{"compound": "Sc2ZrPdPt2", "space_group": "#15", "method": "MS-PBEl", "DOS near EF (about ±0.4 eV) [states/eV per atom]": 0.496}
{"compound": "1T-SiTe2", "space_group": "P-3m1", "method": "r2SCAN", "remark": "doubtful", "DOS near EF (about ±0.4 eV) [states/eV per atom]": 0.372}
{"compound": "La4Au2Zn3Ag3", "space_group": "#42", "method": "PBEsol", "DOS near EF (about ±0.4 eV) [states/eV per atom]": 0.721}
{"compound": "Mo2Pt2Se7Te", "space_group": "#156", "method": "GFN1-xTB (tight binding)", "DOS near EF (about ±0.4 eV) [states/eV per atom]": 0.743}